a 4-atom Zn cluster on θ-TaN(0001), with a full layer of NH in the places of the next N (lowest heaped or upright form) was studied in GGA-PBEsol (remark: an idealized termination), where its closest Zn···Zn contact within the cluster equals 2.56 Å, its closest contact with a surface N atom equals 2.11 Å, its net Bader charge of the cluster equals 0.37 e, its Hirshfeld net spin population N↑ − N↓ of the cluster equals 0.0 μB and its adhesion energy relative to the free cluster frozen in its supported geometry (positive = bound) equals 0.52 eV.

Within transition-state theory on RPBE//r²SCAN+rVV10, the etch step (*NH)2(*O)Si(OH) + HCl(g) → (*NH)2(*O)SiCl + H2O(g) (HCl replacing OH) on amorphous Si2N2O with NH2, OH and NH surface densities of 1.7, 3.4 and 3.4 nm⁻², respectively (attack on the 1.62 Å bond of the Si with pre-reaction bonds to O (1.62, 1.66 Å) and N (1.70, 1.73 Å), in a cell of 1.18 nm²) (remark: r2SCAN+rVV10 missed its lab check on barriers; a proton is already shared or passed in the adsorbed state; its edge-sharing tetrahedra may be unusually reactive; one patch of a glass that a learned potential made; one site of one small amorphous model; the surface is metastable, as it has a lower form) is found to have a log10 of the rate constant in s⁻¹ for reaction from the adsorbed state at 25 °C of -16.0 and a log10 of the rate constant in s⁻¹ for reaction from the adsorbed state at 250 °C of -3.5.

Within RPBE//rev-vdW-DF2, the step N2O* → NO* + N* on DMPD-precovered Ru(0001) (1.3 DMPD/nm²) (1.59 nm² cell, dmpd: 2,4-dimethylpentadienyl) (remark: not checked against measurements) is found to have a ΔE_r (each adsorbed species calculated separately) of -2.17 eV.

initially bare Rh(100), after adsorbing 3.5 F per nm² (1.15 nm² cell) was studied in r²SCAN+rVV10 (remark: its electronic state is in doubt), where its mean Bader charge of added F bonded to 2 Rh equals -0.59 e and its mean F-Rh bond length for added F bonded to 2 Rh equals 2.056 Å.